First-principles data

| Crystal | Symmetry | Case | Theory | Result | experiment |
|---|---|---|---|---|---|
| AlBSF4 | P21/c | - | r2SCAN+rVV10 | calculated density 2.87 g/cc; formation energy ΔE_cp relative to the most competing phases 121 meV per atom; energy of cohesion 5.19 eV/atom | - |
| Cu4(SO4)Se | P4/nbm, tetragonal | - | r2SCAN+rVV10 | calculated density 5.26 g/cc; formation energy ΔE_cp relative to the most competing phases 157 meV per atom; energy of cohesion 4.02 eV/atom; Fermi-level density of states 0.35 per eV per atom | - |
| FeCoAl2 | P4/mmm | - | DFT (r2SCAN) | calculated density 5.86 g/cc; energy of cohesion 4.52 eV/atom; Fermi-level density of states 0.263 per eV per atom | - |
| Fe4Ru7PdSn4 | P-43m, cubic | - | DFT (r2SCAN) | calculated density 10.52 g/cc; formation energy ΔE_cp relative to the most competing phases -2 meV per atom; energy of cohesion 5.14 eV/atom; Fermi-level density of states 0.21 per eV per atom | - |
| Ti4Mn2C5As | P63/mmc | - | DFT-PBEsol | calculated density 5.96 g/cc; formation energy ΔE_cp relative to the most competing phases 12 meV per atom; Fermi-level density of states 0.37 per eV per atom | - |
| W9Si | P4/nmm | - | DFT (r2SCAN) | calculated density 17.99 g/cc; formation energy ΔE_cp relative to the most competing phases 2 meV per atom; energy of cohesion 7.68 eV/atom; Fermi-level density of states 0.35 per eV per atom | - |
| AlHf2O3 | P-1, triclinic | - | DFT (r2SCAN) | calculated density 8.99 g/cc; formation energy ΔE_cp relative to the most competing phases 111 meV per atom; energy of cohesion 7.01 eV/atom; Fermi-level density of states 0.16 per eV per atom | - |
| TlNiInI6 | P312, trigonal | - | r2SCAN+U+rVV10 | calculated density 5.45 g/cc; formation energy ΔE_cp relative to the most competing phases 59 meV per atom | - |
| Sb | Imma | no spin | r2SCAN+rVV10 | calculated density 6.64 g/cc; energy of cohesion 2.79 eV/atom; Fermi-level density of states 0.073 per eV per atom | Sb (R-3m): cohesive energy 264.4 kJ/mol; Sb (hexagonal, R-3m): density 6.69 g/cm³ (293 K) |
| Lu2RuO6 | P2/c, monoclinic | - | DFT (r2SCAN) | calculated density 8.58 g/cc; formation energy ΔE_cp relative to the most competing phases 21 meV per atom; energy of cohesion 6.13 eV/atom | - |
| ZrPd4Pt | Cmmm | - | DFT (r2SCAN) | calculated density 12.50 g/cc; energy of cohesion 5.30 eV/atom; Fermi-level density of states 0.394 per eV per atom | - |
| MgSeO3 | P-1 | - | r2SCAN+rVV10 | calculated density 4.27 g/cc; energy of cohesion 4.39 eV/atom | - |
| NaHgAs | P-62m | - | r2SCAN+rVV10 | calculated density 7.46 g/cc; formation energy ΔE_cp relative to the most competing phases 49 meV per atom; energy of cohesion 1.94 eV/atom; Fermi-level density of states 0.23 per eV per atom | - |
| ErFe3N4 | Pmn21, orthorhombic | - | DFT (r2SCAN) | calculated density 7.14 g/cc; formation energy ΔE_cp relative to the most competing phases 64 meV per atom; Fermi-level density of states 0.09 per eV per atom | - |
| Sn2GeSi | P3, trigonal | - | DFT (r2SCAN) | calculated density 5.02 g/cc; formation energy ΔE_cp relative to the most competing phases 65 meV per atom; energy of cohesion 3.70 eV/atom; Fermi-level density of states 0.18 per eV per atom | - |
| Li2VO2F | Cmcm | - | r2SCAN+U | calculated density 3.72 g/cc; formation energy ΔE_cp relative to the most competing phases 66 meV per atom | - |
| Ti4Fe2Pd3Sn4 | P42/nmc, tetragonal | - | DFT (r2SCAN) | calculated density 7.70 g/cc; formation energy ΔE_cp relative to the most competing phases 18 meV per atom; energy of cohesion 4.59 eV/atom; Fermi-level density of states 0.22 per eV per atom | - |
| BaAgCl4 | Cmc21, orthorhombic | - | r2SCAN+rVV10 | calculated density 4.12 g/cc; formation energy ΔE_cp relative to the most competing phases 34 meV per atom; energy of cohesion 3.52 eV/atom; Fermi-level density of states 0.29 per eV per atom | - |
| PNTe | P-62m, hexagonal | - | r2SCAN+rVV10 | calculated density 4.26 g/cc; formation energy ΔE_cp relative to the most competing phases 286 meV per atom; energy of cohesion 3.58 eV/atom | - |
| Sc2Pd5Bi3 | C2/c, monoclinic | - | r2SCAN+rVV10 | calculated density 10.56 g/cc; formation energy ΔE_cp relative to the most competing phases 147 meV per atom; energy of cohesion 4.38 eV/atom; Fermi-level density of states 0.49 per eV per atom | - |
| GaHfSbO6 | P42nm, tetragonal | - | r2SCAN+rVV10 | calculated density 7.60 g/cc; formation energy ΔE_cp relative to the most competing phases 39 meV per atom; energy of cohesion 5.79 eV/atom | - |
| Ge3TaSb23Se43 | R3 | - | r2SCAN+rVV10 | calculated density 3.84 g/cc; formation energy ΔE_cp relative to the most competing phases 93 meV per atom; energy of cohesion 3.10 eV/atom | - |
| BaCo2N2 | I4/mcm, tetragonal | - | DFT (r2SCAN) | calculated density 5.73 g/cc; formation energy ΔE_cp relative to the most competing phases 36 meV per atom; energy of cohesion 4.59 eV/atom; Fermi-level density of states 0.21 per eV per atom | - |
| SnRu2Se4 | Pca21 | - | r2SCAN+rVV10 | calculated density 7.83 g/cc; formation energy ΔE_cp relative to the most competing phases 89 meV per atom; energy of cohesion 4.37 eV/atom | - |
| Cr5AlC4 | P63/mmc, hexagonal | - | DFT (r2SCAN) | calculated density 5.58 g/cc; energy of cohesion 5.15 eV/atom; Fermi-level density of states 0.648 per eV per atom | - |
| TaGe9 | Cmcm, orthorhombic | - | DFT (r2SCAN) | calculated density 6.31 g/cc; formation energy ΔE_cp relative to the most competing phases 73 meV per atom; energy of cohesion 4.28 eV/atom; Fermi-level density of states 0.10 per eV per atom | - |
| Mn4FeSiB2 | I4/mcm | - | DFT (r2SCAN) | calculated density 6.66 g/cc; formation energy ΔE_cp relative to the most competing phases 1 meV per atom; energy of cohesion 4.70 eV/atom; Fermi-level density of states 0.41 per eV per atom | - |
| Ni2Be11 | I-43m | - | DFT (r2SCAN) | calculated density 3.31 g/cc; energy of cohesion 4.16 eV/atom; Fermi-level density of states 0.097 per eV per atom | - |
| Th3Sb3As | R3c | - | r2SCAN+rVV10 | calculated density 9.39 g/cc; formation energy ΔE_cp relative to the most competing phases 22 meV per atom; energy of cohesion 5.52 eV/atom | - |
| Os2HfGe | Fm-3m, cubic | - | r2SCAN+rVV10 | calculated density 17.21 g/cc; formation energy ΔE_cp relative to the most competing phases 188 meV per atom; energy of cohesion 7.31 eV/atom; Fermi-level density of states 0.02 per eV per atom | - |
| HfO(NO3)2 | P-1, triclinic | - | r2SCAN+rVV10 | calculated density 4.52 g/cc; formation energy ΔE_cp relative to the most competing phases 10 meV per atom; energy of cohesion 4.94 eV/atom | - |
| Mn2RhO6 | P42/mnm, tetragonal | - | DFT (r2SCAN) | calculated density 5.96 g/cc; formation energy ΔE_cp relative to the most competing phases 25 meV per atom; energy of cohesion 4.85 eV/atom | - |